Calculated properties

| Formula | Space group | Case | Method | Remark | Result |
|---|---|---|---|---|---|
| orthorhombic ordered TiBr<sub>0.5</sub>I<sub>2.5</sub> | Amm2 | Se<sub>I</sub> (site 2 of 3), 1 of 20 replaced | rVV10 | - | substitution energy 0.3 eV |
| monoclinic Pt<sub>2</sub>S<sub>2</sub>SeTe | P2<sub>1</sub>/m | Br<sub>S</sub> (site 1 of 2), 1 of 8 replaced | MACE-MPA-0+D3(BJ) (machine-learned potential) | - | substitution energy 0.3 eV |
| hexagonal Hf<sub>4</sub>C<sub>3</sub>S | P6<sub>3</sub>/mmc | V<sub>C</sub>[0] (site 1 of 2), vs. pure elements, 48 atoms/cell | r²SCAN+SOC | doubtful: it includes the strain energy of another functional's geometry | formation energy 2.0 eV |
| rhombohedral GaPt<sub>3</sub>O<sub>8</sub> | R-3m | Ge<sub>Ga</sub>, 1 of 4 replaced | rVV10 | - | density of states within about 0.4 eV of the Fermi level 0.603 states/eV per atom |
| tetragonal Ag<sub>4</sub>Sr<sub>4</sub>TeS<sub>3</sub>Br<sub>4</sub> | I4mm | - | LDA | doubtful: it includes the strain energy of another functional's geometry | energy of mixing from SrAgTeBr and SrAgSBr in the P4/nmm structure -5.008 meV/atom |
| triclinic InSrBF<sub>6</sub> | P1 | - | rVV10 | doubtful | hole mass (harmonic mean over directions) 2.861 m_e |
| monoclinic OsRb<sub>2</sub>F<sub>2</sub>Br<sub>4</sub> | C2/m | Ga<sub>Os</sub>, 1 of 4 replaced | r²SCAN | - | substitution energy -2.4 eV |
| monoclinic Cr<sub>2</sub>Si<sub>2</sub>O<sub>7</sub> | C2/m | Zn<sub>Cr</sub>, 1 of 6 replaced | r²SCAN+rVV10 | not the ground state | net spin moment of the cell 14 μB; largest spin moment on one atom 2.532 μB |
| tetragonal CoFe<sub>8</sub> | I4/mmm | - | PBEsol | - | transverse speed of sound in a polycrystal 3.434 km/s; elastic Debye temperature 514.2 K |
| BaMg2P2O8 | P-3 | (10-11) surface, 12.0 Å film | HSE06 | - | calculated smallest direct gap 5.961 eV |
| HfNbCN | P4mm | P substituting for N (site 1 of 4), 12.5% P | PBEsol | - | density of states within about 0.4 eV of the Fermi level 0.343 states/eV per atom |
| orthorhombic Si<sub>2</sub>GeO<sub>6</sub> | C222 | - | PBEsol | - | volume 15 Å³ per atom |